Substitutional Ga on the Ge site (next to 2 Ge, 7 Si, 3 Ti and 2 Zr) in ordered Zr₀.₂₅Ti₀.₇₅Ge₀.₇₅Si₁.₂₅ (P2, No. 3) (on 1 of 9 sublattice sites) was studied in DFT (PBEsol), where its energy of substitution equals 0.4 eV. A neutral Co vacancy (site 2 of 2) in MnCo₃Al₄ (P4/mmm, No. 123) (32-atom simulation cell, with respect to the elemental phases) was studied in DFT (r2SCAN) (remark: doubtful), where its defect formation energy equals 1.4 eV.